Calculated properties

Crystal  System  Functional  Remark  Oxygen-17 quadrupolar coupling C_Q [MHz]
amorphous form of InGaZnO4  O atom (bonded to 4 In; 3.55 Å from the defect) at an O vacancy (charge 0; the missing O was bonded to 2 In and 2 Zn; nearest metals In at 1.7 Å, Zn at 1.8 Å, In at 2.4 Å, Ga at 3.0 Å and Zn at 3.5 Å)  HSE06 on r²SCAN geometries  such values missed their lab check; a learned potential made the glass; includes a lasting rearrangement of the glass  -2.54